Computed values

Fm-3m K2Se(111) on I4/mmm Ca4As2O(001) by r2SCAN+rVV10 → ideal work of separation 0.45 J/m², minimum distance across the interface d_min 3.15 Å, dipole-induced potential shift at the interface -1.83 eV
titanium monosilicide in contact with silicon(100), with Be segregation by r2SCAN meta-GGA → interface energy 1.52 J/m²
O as an interstitial at the interface of Si0.75Ge0.25 on Si(110), 0.6×10¹⁴ per cm² by r2SCAN meta-GGA (remark: the alloy is an ordered stand-in) → E(impurity at interface) − E(impurity in bulk Si) -0.11 eV, E_seg (relative to bulk Si0.75Ge0.25) -0.01 eV, change in the band offsets of Si0.75Ge0.25 relative to Si -0.01 eV
monolayer PtSTe stacked on monolayer tungsten disulfide by r2SCAN+rVV10 → interfacial binding energy (E_b) 16.15 meV/Å^2, interlayer spacing 3.625 Å, interface dipole (ID) -0.097 eV
gallium arsenide–ZnCdS (Zn fraction 0.375) heterointerface (substrate: GaAs(110)) by HSE06+SOC → valence band discontinuity ΔE_v (positive if higher in GaAs) 1.474 eV, theoretical energy gap of GaAs 1.304 eV, theoretical energy gap of Zn0.375Cd0.625S 2.442 eV
IGZO(11-20) covered by antimony(0001) by r2SCAN+rVV10 → minimum distance across the interface d_min 2.09 Å, dipole-induced potential shift at the interface -0.43 eV
monolayer SnSb2Te4 stacked on monolayer platinum ditelluride by r2SCAN+rVV10 with HSE06 band edges (remark: this method failed a lab check: barrier for holes) → valence band discontinuity ΔE_v (positive if higher in PtTe2) 0.404 eV
MoSc/amorphous alumina stack by r2SCAN meta-GGA (remark: a learned potential made the glass; this method failed a lab check: effective work function on HfO₂) → metal gate effective work function 3.544 eV
Cm ScAl3N4(010) [wurtzite (11-20)] on P-4m2 AlInP2(100) [zincblende (110)] by r2SCAN+rVV10 → ideal work of separation 1.37 J/m², minimum distance across the interface d_min 1.78 Å, dipole-induced potential shift at the interface -1.73 eV
CoSr on amorphous ZrO2 by r2SCAN meta-GGA (remark: a learned potential made the glass) → work function of the separated electrode 2.676 eV, unrelaxed work of adhesion 2.637 J/m²
largely disordered RuZr on amorphous HfSiO4 with 7 O/nm² between them by r2SCAN meta-GGA (remark: a learned potential made the glass; this method failed its lab check) → metal gate effective work function 4.176 eV
YNiBi(110) covered by PrPt2(110) by r2SCAN+rVV10 (remark: this method failed a lab check: work of separation) → ideal work of separation 2.44 J/m²
Ia-3d Y3Al5O12(110) on Pnma SrHfO3(001) by r2SCAN+rVV10 with HSE06 band edges → valence band discontinuity ΔE_v (positive if higher in Y3Al5O12) -0.82 eV, conduction band discontinuity ΔE_c (positive if higher in Y3Al5O12) -0.32 eV
ScAs on 3C-SiC(110) by r2SCAN with HSE06 band edges (remark: this method failed its lab check) → barrier height Φ_Bn 0.54 eV, barrier height Φ_Bp 1.68 eV
Pm-3m ThRh3(110) on Fd-3m C(110) by r2SCAN+rVV10 with HSE06 band edges (remark: this method failed a lab check: a barrier's change between two metals on one substrate) → barrier height Φ_Bn 4.32 eV, barrier height Φ_Bp 0.98 eV
yttrium oxyfluoride (0001) covered by pentatitanium trisilicide (0001) by r2SCAN+rVV10 (remark: this method failed a lab check: work of separation) → ideal work of separation 0.77 J/m²
C2/m ZnV2O6(10-1) on I4/mcm TlInTe2(100) by r2SCAN+rVV10 with HSE06 band edges → valence band discontinuity ΔE_v (positive if higher in ZnV2O6) -2.73 eV, conduction band discontinuity ΔE_c (positive if higher in ZnV2O6) -0.06 eV
dititanium oxide (10-10)/AlGa3N4(010) [wurtzite (11-20)] by r2SCAN+rVV10 with HSE06 band edges (remark: this method failed a lab check: a barrier's change between two metals on one substrate) → barrier height Φ_Bn 1.08 eV, barrier height Φ_Bp 2.65 eV
antimony telluride (0001) covered by trititanium aluminide (0001) by r2SCAN+rVV10 → minimum distance across the interface d_min 2.64 Å, dipole-induced potential shift at the interface 0.04 eV
InGaAs2(100) [zincblende (110)] covered by pentatitanium trisilicide (10-10) by r2SCAN+rVV10 → minimum distance across the interface d_min 2.52 Å, dipole-induced potential shift at the interface -0.51 eV
lanthanum dicarbide in contact with InAlAs2(110) by r2SCAN with HSE06 band edges (remark: this method failed its lab check) → barrier height Φ_Bn 0.50 eV, barrier height Φ_Bp 0.86 eV
rhodium monoarsenide in contact with 3C-SiC(100) by r2SCAN meta-GGA → interface energy 0.97 J/m²
K0.5Ag0.5TaO3–LaGa0.75Sc0.25O3 heterointerface (substrate: LaGa0.75Sc0.25O3(001)) by a dielectric-dependent hybrid+SOC (remark: this method failed a lab check: barrier for electrons) → conduction band discontinuity ΔE_c (positive if higher in LaGa0.75Sc0.25O3) 2.610 eV
LaIr2 in contact with germanium(100) by r2SCAN meta-GGA → interface energy 0.08 J/m²
MoNi4 in contact with AlGaSb2(110) by r2SCAN meta-GGA → interface energy 0.67 J/m²
silicon–SiGe (Ge fraction 0.40625) heterointerface (substrate: Si0.5Ge0.5(001)) by HSE06+SOC → conduction band discontinuity ΔE_c (positive if higher in Si0.59375Ge0.40625) 0.339 eV, valence band discontinuity ΔE_v (positive if higher in Si) -0.207 eV, theoretical energy gap of Si 0.793 eV, theoretical energy gap of Si0.59375Ge0.40625 0.924 eV
trichromium silicide in contact with silicon(110), with Ba segregation by r2SCAN with HSE06 band edges (remark: this method failed its lab check) → barrier height Φ_Bn 0.10 eV, barrier height Φ_Bp 1.02 eV
ScGa in contact with gallium arsenide (110) by r2SCAN meta-GGA → interface energy -0.39 J/m²
AuSn4(110)/cadmium bromide (0001) [4H polytype] by r2SCAN+rVV10 with HSE06 band edges (remark: this method failed a lab check: a barrier's change between two metals on one substrate) → barrier height Φ_Bn 0.33 eV, barrier height Φ_Bp 3.56 eV
Pnma NiGe(101) on Pnma PbCl2(001) by r2SCAN+rVV10 with HSE06 band edges (remark: this method failed a lab check: a barrier's change between two metals on one substrate) → barrier height Φ_Bp 3.36 eV
aluminum phosphide (110)/gallium arsenide (110) heterojunction by r2SCAN+rVV10 with HSE06 band edges (remark: this method missed its lab check) → conduction band discontinuity ΔE_c (positive if higher in AlP) -0.34 eV
hexagonal cobalt(10-11) covered by aluminum nitride (10-10) by r2SCAN+rVV10 (remark: this method missed its lab check) → film material's bulk static relative permittivity normal to the interface 7.74, bulk electronic dielectric constant of the film material normal to the interface 4.19